DFT (r2SCAN) run on K2AgP [Cmcm], (100) surface finished: E_surf = 0.32 J m-2
HSEsol run on BaBi2O4 (barium bismuth oxide) [#12] finished: magnetization M = 0.00 Bohr magnetons per atom
Meep, on r2SCAN+rVV10 with the gap of HSE06 run on Bi2MgSnO6 [R3] finished: wire-grid PER at 365 nm = 0.3 dB, optical transmission through the wire-grid polarizer (WGP) at 365 nm = 96 %
r2SCAN, from the optical spectrum run on Pd5B [P21/c] finished: free-carrier plasma frequency ωp = 4.95 eV
r2SCAN+rVV10 run on Na2CdSnS4 (sodium cadmium tin sulfide) [#82], (101) facet (remark: perhaps lowered by a distortion) finished: E_surf = 0.49 J m-2
DFT (r2SCAN) run on HgLi2SiTe4 [#121] finished: bulk elastic modulus = 29 GPa
r2SCAN+rVV10 run on chalcopyrite MgSiAs2 [I-42d], (110) surface finished: E_surf = 0.85 J m-2
DFT (r2SCAN) run on spinel Cu2GeO4 [#141] finished: E_f = -1.18 eV atom⁻¹
DFT (r2SCAN) run on Ru2HfGe (ruthenium hafnium germanide) [#225] finished: E_f = -0.71 eV atom⁻¹
DFT (r2SCAN) run on NaGdSe2 (sodium gadolinium selenide) [#166] finished: E_f = -1.96 eV atom⁻¹
r2SCAN+rVV10, from the Fermi surface run on HgZrS2 (mercury zirconium sulfide) [#12] finished: average unscreened plasma frequency = 2.05 eV
DFT (r2SCAN) run on HfNb5C6 (hafnium niobium carbide) [#12] finished: ⟨ε2^inter⟩ (λ = 800–2500 nm) = 19.5, ⟨σ_abs⟩/V over the 700–1350 nm band for a small sphere in H₂O = 7.6 μm² per μm³, ⟨σ_abs⟩/V over the 400–700 nm band for a small sphere in H₂O = 18.8 μm² per μm³